{"formula": "N dangling bond (backed by two Si) near the interface of Si₃N₄ on the polar faces of Al₀.₂₅Ga₀.₇₅N", "case": "5.5 Å into the amorphous Si3N4 from interface 1, the metal face, (0001), of Al0.25Ga0.75N against Si3N4, total charge 0, reaction: N• + H2 → N-H + H", "xc": "r2SCAN+rVV10", "remark": "one path at one site in one model; the released atom ends up bonded, not free; the start is hardly a minimum; not checked against measurements", "forward barrier [eV]": 0.03, "reaction energy (final less initial state) [eV]": -1.05}